At the r2SCAN+U level, MnTa2O6 (manganese tantalate) (space group P2/c) shows an E_hull of 22 meV per atom, a crystal density of 8.06 g/cm³ and a formation energy with SOC of -2.976 eV atom⁻¹. Measurements on MnTa2O6 (tantalite, Pbcn) find a density of 8.1 g/cm³.

At the r2SCAN+rVV10 shifted to the HSE06 gap level, InSbTe3 (space group Pnma) shows a calculated offset of the absorption onset above the band gap of 0.31 eV, an energy at which direct absorption first reaches 10 per micrometre of 1.63 eV, an α_direct at λ = 589 nm of 26 per μm and a theoretical maximum power conversion efficiency of a 0.5 μm thick solar cell from direct absorption of 21.8 %.

According to r2SCAN+rVV10, Tl4SnSe4 (space group P21/c) has a mean atoms-in-molecules (AIM) charge on Tl of 0.53 e, a mean atoms-in-molecules (AIM) charge on Sn of 1.25 e and a mean atoms-in-molecules (AIM) charge on Se of -0.84 e.

At the r²SCAN level, Ba2CuAu2 (space group C2/m) shows a mean atoms-in-molecules (AIM) charge on Ba of 1.25 e, a mean atoms-in-molecules (AIM) charge on Cu of -0.30 e and a mean atoms-in-molecules (AIM) charge on Au of -1.10 e.

At the r2SCAN+U level, MgCrV(PO4)2(OH)2 (space group P-1) shows a magnesium electric field gradient (Vzz) of -0.86 ×10²¹ V/m², a Mg-site field-gradient asymmetry parameter of 0.45, a Mg quadrupolar coupling constant CQ (absolute value) of 4.12 MHz, a frequency of the uppermost Mg NQR line of 1.19 MHz, a chromium electric field gradient (Vzz) of -1.21 ×10²¹ V/m² and a Cr-site field-gradient asymmetry parameter of 0.96.

According to r²SCAN, Y2Zn2Al (space group Cmmm) has a product of resistivity and electron mean free path along the least favourable axis of 20.4 ×10⁻¹⁶ Ω m².

According to r2SCAN+rVV10, C23H16 (space group P-1) has a me* (DOS) of 3.9 mₑ, an effective density of states in the conduction band at 300 K of 1.9e+20 per cm³, an energy offset of the second conduction band from the first of 0.28 eV, an effective mass of a hole (m*h) of 5.9 mₑ, a valence-band density-of-states effective mass of 4.9 mₑ and a Nv at 300 K of 2.7e+20 per cm³.

According to r²SCAN, Lu2Pd2In (space group P4/mbm) has an elastic tensor component C11 of 145 GPa, an elastic tensor component C12 of 81.4 GPa, an elastic tensor component C13 of 82.2 GPa, an elastic tensor component C33 of 126 GPa, an elastic tensor component C44 of 47.2 GPa and an elastic tensor component C66 of 42.0 GPa.